Crystal; Symmetry; Method; Interband ε2 (3 eV); Interband ε2 (5 eV)
Ti2Zn3; I4/mmm; r²SCAN; 15; 8.6